With vdW-DF-C09, we obtain for the (110) surface of MnCo4Al5 (P4/mmm) (8.0 Å film) a WF of 4.7 eV.

With DFT-PBEsol, we obtain for the (101) surface of Ta2VMo3 (P4/mmm) (11.9 Å film) a calculated VBM–CBM gap of 0.0 eV.

With HISS, we obtain for a Ge_Bi center in Na2TaBiO6 (R3) (1 out of 4) a calculated maximum gap around the Fermi energy of 3.422 eV and a calculated E_gap (HOMO-LUMO) of 0.000 eV.

With hybrid DFT (HSE06), we obtain for Mn3Al2Si3 (P-1) an average DOS within approximately ±0.4 eV of the Fermi level of 0.322 states/eV per atom, a spin polarisation of the electronic states near the Fermi level of -18.77 % and a largest local magnetic moment (spin contribution) of 3.353 μ_B.

Calculations on the (11-20) KTlI2 surface (R-3m) (film thickness 12.3 Å) with DFT (LDA) yield a surface energy per unit area of 0.2 J/m2.

Calculations on CSi2Ge (Pmn21) with r2SCAN+rVV10 (remark: doubtful: it includes the strain energy of another functional's geometry) yield an enthalpy of formation of 0.2 eV atom⁻¹.

Calculations on a neutral W_Mo center in WMoAl2 (P4mm) (32-atom host supercell) with DFT-PBEsol yield an average DOS within approximately ±0.4 eV of the Fermi level of 0.530 states/eV per atom.

With SCAN+rVV10, we obtain for a neutral V_Cd center (site 4 of 4) in Mg2Cd4SeTe5 (P3m1) (48-atom host supercell) a calculated maximum gap around the Fermi energy of 0.874 eV and a calculated E_gap (HOMO-LUMO) of 0.000 eV.

With mBEEF, we obtain for the (001) surface of CaCo4Sn6 (I-42m) (9.3 Å film) an average DOS within approximately ±0.2 eV of the Fermi level of 0.435 states/eV per atom.

Calculations on a neutral Ge-on-S antisite (site 1 of 2) in Sn3GeS2Se6 (P3m1) (36-atom cell, from the pure elements) with rev-vdW-DF2 yield a defect formation enthalpy ΔH_f of 1.8 eV.

With DFT (r2SCAN), we obtain for the (100) BaAgSb surface (I41md) (film thickness 7.1 Å) an average nearest-neighbor distance of 2.955 Å, a height difference between the highest and lowest nuclei in the film of 5.223 Å and a shortest interatomic contact of 2.650 Å.

Calculations on the (11-20) CsPtF6 surface (R-3m) (film thickness 12.0 Å) with HSEsol+SOC yield an average DOS within approximately ±0.2 eV of the Fermi level of 0.694 states/eV per atom.

With hybrid DFT (HSE06), we obtain for Mo substituting for Zr in Zr3Ti3Sn2Si (P-62m) (1 in 9) an average DOS within approximately ±0.4 eV of the Fermi level of 0.325 states/eV per atom.

With PET-OMat-S (machine-learned potential), we obtain for a Ga_Al center in C38-type MnAlGe (1 out of 8) an energy of substitution of 0.3 eV.

With PBEsol+DMFT, we obtain for a Si_Al center in Cr2AlC (R-3m) (1 out of 7) a largest screened d-shell local moment in the paramagnetic phase of 0.548 μ_B and a max. d-shell μ_inst of 1.969 μ_B.

Calculations on the (10-10) CaMgAl surface (P-62m) (film thickness 20.3 Å) with DFT (LDA) (remark: doubtful) yield an average DOS within approximately ±0.2 eV of the Fermi level of 0.645 states/eV per atom.